| crystal | space group | case | method | result |
|---|---|---|---|---|
| In6SbAs5 | Cm | - | HSE06 hybrid DFT | volume per atom 30 A^3/atom |
| InGa2P3 | I-4m2 | +1.2% biaxial strain in the (001) plane | DD-RSH-CAM | calculated smallest valence-to-conduction band gap at the same k-point 1.901 eV |
| Al$_3$AsSb$_2$ | I$\bar{4}$m2 | ε$_{biax}$ = -2.4% in the (001) plane | optB86b-vdW | volume per atom 27 A^3/atom |
| Ga$_4$O$_7$Sr | C2/c | +1.6% [001] uniaxial strain | N12-SX | calculated smallest valence-to-conduction band gap at the same k-point 4.640 eV |